Computed values

* Be2SiO2NF [P21/m]: DFT-r2SCAN magnetic moment 0.0 μB/atom